intermediate in the gas-phase ligand-exchange reaction YCl₃ + BH₃ → YHCl₂ + BH₂Cl, singlet, with both the old and the new bonds
functional: PW6B95-D3(BJ)//ωB97X-D3(BJ)
remark: not checked against measurements
ΔH(298 K) relative to separated reactants: -125.6 kJ/mol

the reactant complex of the gas-phase ligand exchange PtCl2(CO)2 + SiH2I2 → PtClI(CO)2 + SiH2ClI, singlet
functional: PBE0-D3(BJ)//ωB97X-D3(BJ)
remark: not checked against measurements
ΔH(298 K) relative to separated reactants: -22.0 kJ/mol

an intermediate of the gas-phase ligand exchange Ni(CH2CHCH2)Cp + BH3 → NiHCp + BH2CH2CHCH2, singlet, with both the old and the new bonds
functional: PW6B95-D3(BJ)//ωB97X-D3(BJ)
remark: not checked against measurements
ΔH(298 K) relative to separated reactants: -86.0 kJ/mol

reactant complex (RC) of the protolysis SiH₂Cl₂(g) + N₂H₄(g) → SiH₂ClNHNH₂(g) + HCl(g), singlet
functional: ωB97M-V//ωB97X-D3(BJ)
remark: not checked against measurements
ΔH(298 K) relative to separated reactants: -26.1 kJ/mol

pre-reaction complex of the gas-phase ligand exchange Co(CH₂CHCH₂)(CO)₃ + Zn(C₂H₅)₂ → Co(C₂H₅)(CO)₃ + Zn(CH₂CHCH₂)(C₂H₅), singlet
functional: PBE0-D3(BJ)//ωB97X-D3(BJ)
remark: not checked against measurements
ΔH(298 K) relative to separated reactants: 21.8 kJ/mol

reactant complex of the gas-phase reaction CH3C(O)OH + Si(NH2)4 → NH3 + Si(NH2)3(OC(O)(CH3)), singlet; second reactant: a molecular model of an amino group; surface modeled: silicon nitride
functional: ωB97M-V//ωB97X-D3(BJ)
remark: not checked against measurements
ΔH(298 K) relative to separated reactants: -45.6 kJ/mol

intermediate of the gas-phase oxidative addition MoCp(CO)(NO) + CH4 → MoH(CH3)Cp(CO)(NO), singlet, with both the old and the new bonds
functional: r2SCAN-D4//ωB97X-D3(BJ) (ωB97X-V for some structures)
remark: not checked against measurements
ΔH(298 K) relative to separated reactants: -48.8 kJ/mol

the reactant complex of the gas-phase reaction CH3C(O)OH + cyclo[OSiH2OSiH2OSiH2OSiH2] → CH3C(O)OSiH2OSiH2OSiH2OSiH2OH, singlet; second reactant: a molecular model of a siloxane ring of four Si; surface modeled: silica
functional: PW6B95-D3(BJ)//ωB97X-D3(BJ)
remark: not checked against measurements
ΔH(298 K) relative to separated reactants: -34.9 kJ/mol

intermediate in the gas-phase ligand-exchange reaction NbCl₅ + AlH₃ → NbHCl₄ + AlH₂Cl, singlet, with both the old and the new bonds
functional: r2SCAN-D4//ωB97X-D3(BJ)
remark: not checked against measurements
ΔH(298 K) relative to separated reactants: -128.0 kJ/mol

reactant complex (RC) for the abstraction ScCl₃(g) + H(g) → ScCl₂(g) + HCl(g), doublet
functional: ωB97M-V//ωB97X-D3(BJ)
remark: not checked against measurements
ΔH(298 K) relative to separated reactants: -11.9 kJ/mol

reactant complex of the gas-phase reaction CH3C(O)OH + SiH(NH2)3 → H2 + Si(NH2)3(OC(O)(CH3)), singlet; second reactant: a molecular model of a hydride on nitride; surface modeled: silicon nitride
functional: r2SCAN-D4//ωB97X-D3(BJ)
remark: not checked against measurements
ΔH(298 K) relative to separated reactants: -48.1 kJ/mol

the product complex of the gas-phase ligand exchange Co(CH2CHCH2)(CO)3 + AlH3 → CoH(CO)3 + AlH2(CH2CHCH2), singlet
functional: r2SCAN-D4//ωB97X-D3(BJ)
remark: not checked against measurements
ΔH(298 K) relative to separated reactants: -86.2 kJ/mol

pre-reaction complex of the gas-phase insertion RhCl(PF₃)₂ + SiF₂ → Rh(SiClF₂)(PF₃)₂, singlet
functional: r2SCAN-D4//ωB97X-D3(BJ)
remark: not checked against measurements
ΔH(298 K) relative to separated reactants: -170.4 kJ/mol

the product complex of the gas-phase ligand exchange RhCl3 + AlI3 → RhCl2I + AlClI2, singlet
functional: ωB97M-V//ωB97X-D3(BJ)
remark: not checked against measurements; a ground state's spin is unsure
ΔH(298 K) relative to separated reactants: -267.3 kJ/mol

entrance-channel complex of the gas-phase RhCl₃ + SiH₄ → RhH(SiH₃)Cl₃ oxidative addition, singlet
functional: ωB97M-V//ωB97X-D3(BJ)
remark: not checked against measurements; a ground state's spin is unsure
ΔH(298 K) relative to separated reactants: -52.4 kJ/mol

pre-reaction complex for the gas-phase abstraction reaction HfI₄ + CH₃ → HfI₃ + CH₃I, doublet
functional: ωB97M-V//ωB97X-D3(BJ)
remark: not checked against measurements; strong spin-orbit coupling is left out
ΔH(298 K) relative to separated reactants: -15.6 kJ/mol